Relaxed structures from a DFT study of CH3 adsorbed on Rh(211) precovered with 1.7 (Cp) per nm²

They can include metastable forms and reference structures, such as a clean host or a free molecule. Learned potentials proposed many of the starting structures, and made any amorphous part.

A slab (C16H18Rh120), relaxed in rev-vdW-DF2 with the first 60 atoms held:
154
Lattice="13.4753 0 0 -2.6951 13.2031 0 0 0 25" pbc="T T F"
Rh 6.738 0 6
Rh -0.27 1.32 6
Rh 6.199 2.641 6
Rh -0.808 3.961 6
Rh 5.66 5.281 6
Rh -1.347 6.601 6
Rh 5.121 7.922 6
Rh -1.887 9.242 6
Rh 4.582 10.562 6
Rh -2.426 11.883 6
Rh 2.156 0.44 6.778
Rh 8.624 1.76 6.778
Rh 1.617 3.081 6.778
Rh 8.085 4.401 6.778
Rh 1.078 5.721 6.778
Rh 7.546 7.042 6.778
Rh 0.539 8.362 6.778
Rh 7.007 9.682 6.778
Rh 0 11.002 6.778
Rh 6.468 12.323 6.778
Rh 11.05 0.88 7.556
Rh 4.043 2.2 7.556
Rh 10.511 3.521 7.556
Rh 3.504 4.841 7.556
Rh 9.972 6.161 7.556
Rh 2.965 7.482 7.556
Rh 9.433 8.802 7.556
Rh 2.426 10.122 7.556
Rh 8.894 11.443 7.556
Rh 1.887 12.763 7.556
Rh 0 0 8.334
Rh 6.468 1.32 8.334
Rh -0.539 2.641 8.334
Rh 5.929 3.961 8.334
Rh -1.078 5.281 8.334
Rh 5.39 6.601 8.334
Rh -1.617 7.922 8.334
Rh 4.851 9.242 8.334
Rh -2.156 10.562 8.334
Rh 4.312 11.883 8.334
Rh 8.894 0.44 9.112
Rh 1.887 1.76 9.112
Rh 8.355 3.081 9.112
Rh 1.347 4.401 9.112
Rh 7.816 5.721 9.112
Rh 0.808 7.042 9.112
Rh 7.277 8.362 9.112
Rh 0.27 9.682 9.112
Rh 6.738 11.002 9.112
Rh -0.269 12.323 9.112
Rh 4.312 0.88 9.89
Rh 10.78 2.2 9.89
Rh 3.773 3.521 9.89
Rh 10.241 4.841 9.89
Rh 3.234 6.161 9.89
Rh 9.702 7.482 9.89
Rh 2.695 8.802 9.89
Rh 9.163 10.122 9.89
Rh 2.156 11.443 9.89
Rh 8.624 12.763 9.89
Rh 6.178 2.633 10.646
Rh 5.653 5.281 10.637
Rh 13.183 1.317 10.673
Rh 12.647 3.959 10.688
Rh 12.108 6.6 10.673
Rh 5.103 7.926 10.658
Rh 11.575 9.239 10.659
Rh 4.571 10.56 10.659
Rh 11.037 11.876 10.661
Rh 4.024 13.195 10.663
Rh 2.137 0.43 11.387
Rh 8.6 1.739 11.4
Rh 1.575 3.071 11.399
Rh 8.058 4.397 11.394
Rh 1.038 5.723 11.405
Rh 7.514 7.046 11.397
Rh 0.511 8.361 11.415
Rh 6.992 9.693 11.411
Rh -0.011 10.982 11.41
Rh 6.457 12.308 11.414
Rh 11.065 0.862 12.204
Rh 4.028 2.215 12.193
Rh 10.516 3.513 12.169
Rh 3.483 4.852 12.177
Rh 9.98 6.168 12.18
Rh 2.963 7.498 12.193
Rh 9.434 8.821 12.195
Rh 2.428 10.114 12.187
Rh 8.901 11.442 12.192
Rh 1.889 12.746 12.197
Rh 6.45 1.315 13.024
Rh 5.922 3.969 12.998
Rh 5.369 6.607 13.009
Rh 11.851 7.938 13.036
Rh 4.86 9.249 13.028
Rh -2.149 10.566 13.042
Rh 4.306 11.868 13.024
Rh -2.688 13.192 13.024
Rh 12.375 5.298 13.245
Rh 12.929 2.6 13.254
Rh 8.832 0.442 13.683
Rh 1.899 1.73 13.684
Rh 8.273 3.075 13.685
Rh 1.32 4.382 13.72
Rh 7.761 5.717 13.693
Rh 0.827 7.037 13.675
Rh 7.253 8.325 13.675
Rh -0.288 12.336 13.679
Rh 0.222 9.672 13.835
Rh 6.674 10.989 13.826
Rh 4.267 0.887 14.406
Rh 10.613 2.208 14.419
Rh 3.789 3.504 14.444
Rh 10.089 4.801 14.423
Rh 3.231 6.101 14.448
Rh 9.626 7.449 14.406
Rh 2.661 8.775 14.464
Rh 9.093 10.079 14.471
Rh 2.095 11.447 14.472
Rh 8.549 12.75 14.464
C -0.379 2.838 15.476
C 0.276 4.174 15.487
C -0.845 5.155 15.473
H 0.185 1.963 15.82
H -0.668 6.183 15.812
C 11.713 3.011 15.981
C 11.422 4.466 15.981
C 0.387 9.681 15.999
C 6.812 11.019 15.989
C 3.907 5.058 16.138
H 1.079 4.332 16.23
H 4.032 3.923 16.308
C 1.467 8.705 16.275
H -0.649 9.461 16.285
C 7.874 10.027 16.271
H 5.772 10.816 16.268
C 0.978 11.008 16.281
C 7.423 12.339 16.269
H 4.882 5.492 16.407
H 9.524 0.003 16.562
H 1.268 7.674 16.571
H 7.653 8.998 16.558
C 2.677 9.417 16.571
C 9.095 10.72 16.572
C 2.374 10.847 16.573
H 0.374 11.868 16.574
C 8.816 12.156 16.567
H 11.362 2.389 16.82
H 10.857 4.91 16.815
H 3.125 5.329 16.87
H 3.562 8.989 17.044
H 3.011 11.594 17.048
H 9.466 12.888 17.048
H 9.967 10.283 17.058

A slab (C16H18Rh120), relaxed in rev-vdW-DF2 with the first 60 atoms held:
154
Lattice="13.4753 0 0 -2.6951 13.2031 0 0 0 25" pbc="T T F"
Rh 6.738 0 6
Rh -0.27 1.32 6
Rh 6.199 2.641 6
Rh -0.808 3.961 6
Rh 5.66 5.281 6
Rh -1.347 6.601 6
Rh 5.121 7.922 6
Rh -1.887 9.242 6
Rh 4.582 10.562 6
Rh -2.426 11.883 6
Rh 2.156 0.44 6.778
Rh 8.624 1.76 6.778
Rh 1.617 3.081 6.778
Rh 8.085 4.401 6.778
Rh 1.078 5.721 6.778
Rh 7.546 7.042 6.778
Rh 0.539 8.362 6.778
Rh 7.007 9.682 6.778
Rh 0 11.002 6.778
Rh 6.468 12.323 6.778
Rh 11.05 0.88 7.556
Rh 4.043 2.2 7.556
Rh 10.511 3.521 7.556
Rh 3.504 4.841 7.556
Rh 9.972 6.161 7.556
Rh 2.965 7.482 7.556
Rh 9.433 8.802 7.556
Rh 2.426 10.122 7.556
Rh 8.894 11.443 7.556
Rh 1.887 12.763 7.556
Rh 0 0 8.334
Rh 6.468 1.32 8.334
Rh -0.539 2.641 8.334
Rh 5.929 3.961 8.334
Rh -1.078 5.281 8.334
Rh 5.39 6.601 8.334
Rh -1.617 7.922 8.334
Rh 4.851 9.242 8.334
Rh -2.156 10.562 8.334
Rh 4.312 11.883 8.334
Rh 8.894 0.44 9.112
Rh 1.887 1.76 9.112
Rh 8.355 3.081 9.112
Rh 1.347 4.401 9.112
Rh 7.816 5.721 9.112
Rh 0.808 7.042 9.112
Rh 7.277 8.362 9.112
Rh 0.27 9.682 9.112
Rh 6.738 11.002 9.112
Rh -0.269 12.323 9.112
Rh 4.312 0.88 9.89
Rh 10.78 2.2 9.89
Rh 3.773 3.521 9.89
Rh 10.241 4.841 9.89
Rh 3.234 6.161 9.89
Rh 9.702 7.482 9.89
Rh 2.695 8.802 9.89
Rh 9.163 10.122 9.89
Rh 2.156 11.443 9.89
Rh 8.624 12.763 9.89
Rh 13.192 1.319 10.653
Rh 6.184 2.634 10.653
Rh 12.644 3.957 10.657
Rh 5.638 5.284 10.654
Rh 12.109 6.603 10.663
Rh 5.105 7.922 10.661
Rh 11.578 9.242 10.663
Rh 4.57 10.56 10.668
Rh 11.034 11.875 10.667
Rh 4.028 13.197 10.66
Rh 2.136 0.423 11.399
Rh 8.602 1.729 11.43
Rh 1.593 3.077 11.39
Rh 8.057 4.396 11.397
Rh 1.048 5.726 11.397
Rh 7.518 7.053 11.414
Rh 0.526 8.373 11.415
Rh 6.998 9.678 11.418
Rh -0.011 10.99 11.416
Rh 6.454 12.325 11.426
Rh 11.049 0.877 12.182
Rh 4.041 2.188 12.188
Rh 10.508 3.504 12.19
Rh 3.497 4.827 12.201
Rh 9.974 6.175 12.192
Rh 2.965 7.496 12.203
Rh 9.437 8.807 12.192
Rh 2.43 10.131 12.198
Rh 8.9 11.442 12.219
Rh 1.897 12.748 12.203
Rh 13.472 0.008 13.028
Rh 6.456 1.312 13.018
Rh 12.932 2.638 13.037
Rh 5.921 3.965 13.007
Rh 12.389 5.278 13.033
Rh 5.377 6.605 13.038
Rh -1.611 7.933 13.032
Rh 4.852 9.244 13.032
Rh -2.153 10.567 13.037
Rh 4.31 11.884 13.026
Rh 1.834 1.768 13.687
Rh 8.316 3.104 13.668
Rh 1.317 4.392 13.69
Rh 7.791 5.693 13.67
Rh 0.791 7.01 13.678
Rh 6.715 11 13.667
Rh -0.293 12.359 13.684
Rh 7.218 8.33 13.819
Rh 0.216 9.677 13.827
Rh 8.834 0.442 13.9
Rh 3.734 3.529 14.445
Rh 10.183 4.832 14.394
Rh 3.172 6.123 14.411
Rh 8.62 12.777 14.442
Rh 4.229 0.928 14.458
Rh 10.725 2.235 14.469
Rh 9.647 7.44 14.465
Rh 2.634 8.771 14.475
Rh 9.089 10.093 14.478
Rh 2.091 11.46 14.473
C 8.522 1.129 15.988
C 7.357 8.273 15.979
C 0.35 9.711 15.989
C 6.325 12.991 16.034
H 7.474 1.404 16.104
C 4.276 2.126 16.185
H 5.694 12.112 16.182
C 9.639 2.041 16.314
H 3.935 3.218 16.334
C 8.456 7.323 16.268
H 6.324 8.03 16.253
C 1.419 8.727 16.275
H -0.69 9.499 16.264
C 7.915 9.612 16.256
C 0.947 11.035 16.272
C 7.768 13.03 16.351
C 10.814 1.238 16.513
H 7.278 10.445 16.543
H 5.306 2.1 16.572
H 8.272 6.287 16.556
H 1.205 7.698 16.567
C 9.646 8.064 16.576
C 2.632 9.432 16.578
C 9.31 9.488 16.574
C 2.339 10.864 16.578
H 0.346 11.899 16.559
H 3.583 1.57 16.839
H 9.477 3.026 16.754
H 11.721 1.572 17.016
H 8.24 12.264 16.973
H 10.537 7.658 17.056
H 3.508 9.001 17.064
H 9.92 10.245 17.072
H 2.974 11.605 17.066

A slab (C16H18Rh120), relaxed in rev-vdW-DF2 with the first 60 atoms held:
154
Lattice="13.4753 0 0 -2.6951 13.2031 0 0 0 25" pbc="T T F"
Rh 6.738 0 6
Rh -0.27 1.32 6
Rh 6.199 2.641 6
Rh -0.808 3.961 6
Rh 5.66 5.281 6
Rh -1.347 6.601 6
Rh 5.121 7.922 6
Rh -1.887 9.242 6
Rh 4.582 10.562 6
Rh -2.426 11.883 6
Rh 2.156 0.44 6.778
Rh 8.624 1.76 6.778
Rh 1.617 3.081 6.778
Rh 8.085 4.401 6.778
Rh 1.078 5.721 6.778
Rh 7.546 7.042 6.778
Rh 0.539 8.362 6.778
Rh 7.007 9.682 6.778
Rh 0 11.002 6.778
Rh 6.468 12.323 6.778
Rh 11.05 0.88 7.556
Rh 4.043 2.2 7.556
Rh 10.511 3.521 7.556
Rh 3.504 4.841 7.556
Rh 9.972 6.161 7.556
Rh 2.965 7.482 7.556
Rh 9.433 8.802 7.556
Rh 2.426 10.122 7.556
Rh 8.894 11.443 7.556
Rh 1.887 12.763 7.556
Rh 0 0 8.334
Rh 6.468 1.32 8.334
Rh -0.539 2.641 8.334
Rh 5.929 3.961 8.334
Rh -1.078 5.281 8.334
Rh 5.39 6.601 8.334
Rh -1.617 7.922 8.334
Rh 4.851 9.242 8.334
Rh -2.156 10.562 8.334
Rh 4.312 11.883 8.334
Rh 8.894 0.44 9.112
Rh 1.887 1.76 9.112
Rh 8.355 3.081 9.112
Rh 1.347 4.401 9.112
Rh 7.816 5.721 9.112
Rh 0.808 7.042 9.112
Rh 7.277 8.362 9.112
Rh 0.27 9.682 9.112
Rh 6.738 11.002 9.112
Rh -0.269 12.323 9.112
Rh 4.312 0.88 9.89
Rh 10.78 2.2 9.89
Rh 3.773 3.521 9.89
Rh 10.241 4.841 9.89
Rh 3.234 6.161 9.89
Rh 9.702 7.482 9.89
Rh 2.695 8.802 9.89
Rh 9.163 10.122 9.89
Rh 2.156 11.443 9.89
Rh 8.624 12.763 9.89
Rh 6.724 0.001 10.661
Rh 13.196 1.318 10.669
Rh 6.182 2.632 10.668
Rh 12.654 3.955 10.659
Rh 5.645 5.277 10.652
Rh 12.113 6.596 10.656
Rh 5.096 7.915 10.656
Rh 11.572 9.241 10.655
Rh 4.56 10.565 10.661
Rh 11.036 11.883 10.66
Rh 2.148 0.435 11.418
Rh 8.611 1.743 11.414
Rh 1.602 3.084 11.424
Rh 8.062 4.382 11.397
Rh 1.058 5.692 11.43
Rh 7.52 7.036 11.388
Rh 0.515 8.357 11.403
Rh 6.971 9.686 11.397
Rh -0.026 11.01 11.415
Rh 6.451 12.332 11.414
Rh 11.053 0.881 12.195
Rh 4.047 2.2 12.219
Rh 10.517 3.501 12.197
Rh 3.503 4.838 12.184
Rh 9.968 6.15 12.174
Rh 2.971 7.461 12.2
Rh 9.423 8.809 12.173
Rh 2.432 10.141 12.201
Rh 8.892 11.463 12.197
Rh 1.889 12.767 12.192
Rh -0.001 0.001 13.031
Rh 6.469 1.322 13.04
Rh 12.929 2.64 13.024
Rh 5.926 3.969 13.027
Rh 12.381 5.276 13.02
Rh 5.393 6.59 13.034
Rh 11.838 7.922 13.028
Rh 4.839 9.235 13.022
Rh 11.302 10.565 13.033
Rh 4.321 11.896 13.03
Rh 1.857 1.756 13.662
Rh 8.328 3.109 13.682
Rh 7.793 5.729 13.692
Rh 0.768 7.064 13.676
Rh 7.259 8.347 13.69
Rh 0.244 9.652 13.68
Rh 6.724 10.966 13.678
Rh 8.842 0.43 13.828
Rh -0.334 12.285 13.816
Rh 1.279 4.397 13.892
Rh 3.762 3.526 14.441
Rh 10.174 4.863 14.41
Rh 9.644 7.468 14.409
Rh 2.658 8.795 14.432
Rh 9.108 10.073 14.41
Rh 4.226 0.853 14.475
Rh 10.712 2.213 14.477
Rh 3.168 6.179 14.472
Rh 2.095 11.418 14.461
Rh 8.566 12.724 14.476
C 8.971 0.453 15.99
C 1.447 3.709 16.021
C 0.953 5.052 15.984
C -0.205 12.227 15.974
H -0.095 5.332 16.1
H 4.377 9.898 16.136
C 3.022 0.372 16.245
H 0.812 2.831 16.157
C 3.747 8.998 16.181
H -1.235 11.965 16.245
H 7.932 0.238 16.265
C 9.564 1.779 16.274
C 2.889 3.741 16.344
C 2.073 5.956 16.311
H 4.382 8.115 16.342
C 0.91 11.298 16.266
C 7.348 12.675 16.276
H 2.367 1.197 16.516
C 3.246 5.149 16.512
C 11.255 0.18 16.579
C 4.417 0.276 16.574
C 10.957 1.613 16.578
H 8.961 2.641 16.561
H 0.745 10.26 16.558
H 7.138 11.645 16.567
C 2.084 12.063 16.575
H 1.916 6.94 16.752
H 3.357 2.972 16.965
H 4.151 5.476 17.022
H 2.992 9.088 16.982
H 5.008 1.044 17.076
H 11.588 2.354 17.071
H 2.982 11.675 17.055
H 9.436 12.955 17.067

A slab (C16H18Rh120), relaxed in rev-vdW-DF2 with the first 60 atoms held:
154
Lattice="13.4753 0 0 -2.6951 13.2031 0 0 0 25" pbc="T T F"
Rh 6.738 0 6
Rh -0.27 1.32 6
Rh 6.199 2.641 6
Rh -0.808 3.961 6
Rh 5.66 5.281 6
Rh -1.347 6.601 6
Rh 5.121 7.922 6
Rh -1.887 9.242 6
Rh 4.582 10.562 6
Rh -2.426 11.883 6
Rh 2.156 0.44 6.778
Rh 8.624 1.76 6.778
Rh 1.617 3.081 6.778
Rh 8.085 4.401 6.778
Rh 1.078 5.721 6.778
Rh 7.546 7.042 6.778
Rh 0.539 8.362 6.778
Rh 7.007 9.682 6.778
Rh 0 11.002 6.778
Rh 6.468 12.323 6.778
Rh 11.05 0.88 7.556
Rh 4.043 2.2 7.556
Rh 10.511 3.521 7.556
Rh 3.504 4.841 7.556
Rh 9.972 6.161 7.556
Rh 2.965 7.482 7.556
Rh 9.433 8.802 7.556
Rh 2.426 10.122 7.556
Rh 8.894 11.443 7.556
Rh 1.887 12.763 7.556
Rh 0 0 8.334
Rh 6.468 1.32 8.334
Rh -0.539 2.641 8.334
Rh 5.929 3.961 8.334
Rh -1.078 5.281 8.334
Rh 5.39 6.601 8.334
Rh -1.617 7.922 8.334
Rh 4.851 9.242 8.334
Rh -2.156 10.562 8.334
Rh 4.312 11.883 8.334
Rh 8.894 0.44 9.112
Rh 1.887 1.76 9.112
Rh 8.355 3.081 9.112
Rh 1.347 4.401 9.112
Rh 7.816 5.721 9.112
Rh 0.808 7.042 9.112
Rh 7.277 8.362 9.112
Rh 0.27 9.682 9.112
Rh 6.738 11.002 9.112
Rh -0.269 12.323 9.112
Rh 4.312 0.88 9.89
Rh 10.78 2.2 9.89
Rh 3.773 3.521 9.89
Rh 10.241 4.841 9.89
Rh 3.234 6.161 9.89
Rh 9.702 7.482 9.89
Rh 2.695 8.802 9.89
Rh 9.163 10.122 9.89
Rh 2.156 11.443 9.89
Rh 8.624 12.763 9.89
Rh 13.192 1.319 10.654
Rh 6.183 2.632 10.654
Rh 12.644 3.957 10.658
Rh 5.642 5.282 10.652
Rh 12.108 6.603 10.663
Rh 5.104 7.925 10.661
Rh 11.578 9.242 10.663
Rh 4.569 10.559 10.67
Rh 11.034 11.876 10.668
Rh 4.028 13.197 10.659
Rh 2.133 0.426 11.399
Rh 8.604 1.729 11.428
Rh 1.594 3.078 11.391
Rh 8.053 4.394 11.4
Rh 1.046 5.728 11.4
Rh 7.521 7.054 11.412
Rh 0.527 8.371 11.415
Rh 6.998 9.68 11.419
Rh -0.01 10.988 11.414
Rh 6.452 12.325 11.426
Rh 11.05 0.877 12.183
Rh 4.044 2.194 12.173
Rh 10.507 3.504 12.19
Rh 3.496 4.843 12.187
Rh 9.971 6.174 12.191
Rh 2.965 7.484 12.228
Rh 9.439 8.807 12.192
Rh 2.432 10.117 12.2
Rh 8.9 11.443 12.219
Rh 1.891 12.753 12.2
Rh -0.002 0.012 13.026
Rh 6.454 1.315 13.023
Rh 12.934 2.634 13.037
Rh 5.906 3.956 13.02
Rh 12.388 5.279 13.037
Rh 5.391 6.609 13.015
Rh -1.613 7.933 13.031
Rh 4.854 9.244 13.034
Rh -2.153 10.568 13.039
Rh 4.306 11.882 13.026
Rh 1.867 1.778 13.695
Rh 8.312 3.103 13.667
Rh 1.3 4.386 13.689
Rh 7.791 5.692 13.67
Rh 0.784 7.011 13.68
Rh 6.715 11.001 13.668
Rh -0.296 12.357 13.682
Rh 7.221 8.331 13.822
Rh 0.215 9.678 13.826
Rh 8.831 0.441 13.896
Rh 4.246 0.913 14.411
Rh 10.182 4.832 14.394
Rh 3.206 6.133 14.444
Rh 8.617 12.779 14.443
Rh 10.722 2.234 14.47
Rh 3.704 3.532 14.459
Rh 9.647 7.438 14.466
Rh 2.632 8.773 14.478
Rh 9.092 10.094 14.477
Rh 2.085 11.462 14.474
C 8.51 1.13 15.985
C 7.361 8.279 15.981
C 0.344 9.712 15.989
C 6.319 12.994 16.032
H 7.459 1.401 16.098
C 3.826 4.735 16.174
H 5.692 12.112 16.179
C 9.622 2.046 16.31
H 3.503 5.831 16.325
C 8.458 7.327 16.27
H 6.328 8.04 16.257
C 1.414 8.731 16.276
H -0.696 9.498 16.262
C 7.922 9.617 16.258
C 0.938 11.038 16.272
C 7.761 13.039 16.35
C 10.801 1.249 16.513
H 4.877 4.697 16.498
H 7.287 10.452 16.547
H 8.273 6.291 16.559
H 1.202 7.7 16.564
C 9.65 8.065 16.576
C 2.626 9.437 16.58
C 9.318 9.49 16.574
C 2.33 10.87 16.578
H 0.336 11.901 16.559
H 9.456 3.032 16.746
H 3.161 4.181 16.858
H 11.705 1.586 17.019
H 8.236 12.276 16.974
H 10.54 7.657 17.055
H 3.502 9.009 17.07
H 9.929 10.245 17.07
H 2.962 11.611 17.069
